Computed values

[HSE06] cubic yttrium oxide, complex formed by a vacant Y site and a F-on-O substitution, charge -1, spin 1/2, on the Y site with 6 O at a mean 2.28 Å, about C1 symmetry, nucleus: Y with 6 O at 2.21 to 2.37 Å, 2.28 Å from the atom with the most spin (remark: this charge is never the stable one; the isotropic part lacks core polarization): ⁸⁹Y isotropic hyperfine coupling constant = 7.60 MHz, A_dip(⁸⁹Y) (A∥ = A_iso + 2A_dip) = -0.16 MHz
[r²SCAN on HSE06 geometries] HZO (HfZrO4) (space group Pc, #7), Y-on-Zr substitution, polar orthorhombic phase, Hf and Zr in alternate (001) planes, charge 0, spin 1/2, about C1 symmetry, nucleus: Y with 7 O at 2.15 to 2.38 Å, part of the defect, 2.38 Å from the atom with the most spin (remark: a lower, rearranged state exists; the isotropic part lacks core polarization): ⁸⁹Y isotropic hyperfine coupling constant = 1.11 MHz, A_dip(⁸⁹Y) (A∥ = A_iso + 2A_dip) = -0.55 MHz